Calculated properties

## TiIrSn (space group F-43m)
r²SCAN results
DOS at E_F: 0.86 per eV per atom

## Fe8MgSc3 (space group R3m, no. 160)
r²SCAN results
DOS at E_F: 0.53 per eV per atom